DFT results

compound; space group; case; theory; formation energy [eV per atom]
HfSi₄Ti₃; P2₁/m, No. 11; P21/m-ordered, unlike-pair fraction 30%; MACE-MPA-0 (machine-learned potential); -0.8